Computed values

Within HSE06 on r2SCAN geometries, an O atom (bonded to 2 In and 2 Ga at 1.83 to 2.17 Å) in amorphous In-Ga oxide (In:Ga = 1:1) (defect-free, quenched sample 2) (remark: such values missed their lab check; a learned potential made the glass) is found to have a quadrupole coupling C_Q of ¹⁷O of 2.40 MHz.